DFT results

Q: What does TPSS give for orthorhombic SiGe2N4 (Imma) (remark: doubtful: it includes the strain energy of another functional's geometry)?
A: The formation energy is -0.33 eV/atom.

Experimentally, ZrZn2 (Fd-3m) has a formation enthalpy of -148 kJ/mol (298 K).
Task: estimate the PET-OMat-S (machine-learned potential) result for C15 ZrZn2 (Fd-3m).
Answer: formation energy -0.30 eV/atom

Q: What does PBEsol give for trigonal GaAl2Sb3 (P3m1)?
A: The formation energy is -0.11 eV/atom.

Q: What does PBE give for B3Al2As5 (C2)?
A: The formation energy is -0.06 eV/atom.